Computed values

Calculations on ordered In0.5Ga0.5Te [I222, orthorhombic] with r2SCAN yield a volume of 31 Å³/atom.
Calculations on LiAlPBr [P63mc, hexagonal] (at the lattice parameters of LiAlPCl) with PBEsol yield a density of states within about 0.2 eV of the Fermi level of 0.245 states/eV per atom.